formula & case & method & remark & result \\
\hline
amorphous Si$_3$N$_4$ with 4.3×10¹⁴ cm⁻² NH$_2$ and 4.3×10¹⁴ cm⁻² NH & reaction N-H* + CCTBA → N-Co2(CO)6(C6H10·H)* (with further changes of bonds; CCTBA = dicobalt hexacarbonyl tert-butylacetylene), simulation cell cross-section 1.16 nm² & r²SCAN+rVV10 & one patch of a glass that a learned potential made; the slab has a lower form & H-C distance at the transition state (a bond that the reaction forms) 1.23 Å; Co-N distance at the transition state (a bond that the reaction forms) 2.01 Å; N-H distance at the transition state (a bond that the reaction breaks) 1.58 Å; lower bound on the transition state's imaginary frequency 459 cm-1 \\
α-cristobalite SiO$_2$(101) surface with 4.9 Cl atoms per nm² & bis(ethylbenzene)molybdenum adsorbed, in-plane cell area 1.63 nm², pressure of the gas 10 Pa & transition-state theory on optB88-vdW//r²SCAN+rVV10 & not checked against measurements & log10 of the equilibrium fractional coverage by the intact molecule, ignoring reactions (250 °C) -6.5 \\
amorphous HfO$_2$ surface bearing 6.7 OH groups per nm² & trimethylgallium adsorbed on a full inhibitor layer of (dimethylamino)trimethylsilane (bound by SiMe3(NMe2) + H* → SiC3H9* + C2H7N; 2.5 per nm²), in-plane cell area 1.19 nm², pressure of the gas 10 Pa & transition-state theory on r²SCAN+rVV10 & not checked against measurements; one patch of a glass that a learned potential made; with estimated vibrations & log10 of the equilibrium fractional coverage by the intact molecule, ignoring reactions (250 °C) -8.8 \\
clean W(110) surface & reaction C4H11Si* → C4H9* + H2Si* at a full inhibitor layer of butylsilane (bound by SiH3(nBu) → SiC4H11* + ½ H2; 4.7 per nm²), simulation cell cross-section 1.48 nm² & transition-state theory on rev-vdW-DF2//r²SCAN+rVV10 & r2SCAN+rVV10 missed its lab check on layers' densities and losses; a higher saddle may lie on the way; the product can fall back, so it assumes a further step that takes 1 s; the products may lie far above their lowest places; with estimated vibrations & log10 of the net rate per site in s⁻¹, ignoring competing reactions (150 °C) -18.7; log10 of the net rate per site in s⁻¹, ignoring competing reactions (250 °C) -15.2; log10 of the net rate per site in s⁻¹, ignoring competing reactions (350 °C) -12.7; log10 of the net rate per site in s⁻¹, ignoring competing reactions (450 °C) -11.0 \\
Si(100)-(2×1) with one Si–NH$_2$ and one Si–H per dimer and all Si–NH$_2$ sites along the same edge of the row & reaction Si-H* + MoOCl4 → Si-Cl* + MoHOCl3, in-plane cell area 1.18 nm², pressure of the gas 10 Pa & transition-state theory on rev-vdW-DF2//r²SCAN+rVV10 & this method missed its lab check on sticking probabilities; an electron probably moves on adsorption; with estimated vibrations & log10 of the rate constant of the reaction from the adsorbed state in s⁻¹ (250 °C) 5.3 \\
Ru(0001) surface with a full monolayer of hydrogen adsorbed at fcc sites & MoOCl4 adsorbed, simulation cell cross-section 1.01 nm² & r²SCAN+rVV10 & crowded by its periodic images; the adsorbed molecule is an ion & change in the cell's dipole moment on adsorption (positive if its positive end points outward) -0.76 e Å; change in work function on adsorption 1.36 eV; zero-point correction to the adsorption energy 0.00 eV; harmonic entropy of adsorption (250 °C, 1 bar) -160 J/(mol K) \\
2×1 reconstruction of the Si$_{0.5}$Ge$_{0.5}$ (100) surface terminated with one hydrogen per dimerized atom & reaction Si-H* + MoCl5 → Si-Cl* + MoHCl4, simulation cell cross-section 1.22 nm² & r²SCAN+rVV10 & this method missed its lab check on barriers; one random arrangement of the alloy; the saddle may be that of another motion & activation barrier (from the adsorbed state) 0.60 eV; transition-state energy (relative to the separated reactants) -0.24 eV \\
clean Cu(111) surface & reaction Ru(EtCp)(NC4H4) → C11H12NRu* + H* (by C-H scission; Ru(EtCp)(NC4H4) = (ethylcyclopentadienyl)(pyrrolyl)ruthenium) at a full inhibitor layer of butanethiol (bound by BuSH → C4H9S* + ½ H2; 6.1 per nm²), in-plane cell area 1.48 nm², pressure of the gas 10 Pa & transition-state theory on optB88-vdW//r²SCAN+rVV10 & not checked against measurements; a surface atom is drawn up, over an unknown barrier; from a constrained structure, not a true saddle; with estimated vibrations & Arrhenius activation energy of the reaction from the adsorbed state (250 °C) 4.26 eV; log10 of the rate constant of the reaction from the adsorbed state in s⁻¹ (250 °C) -27.4; log10 of the reaction probability per collision (250 °C) -41.0 \\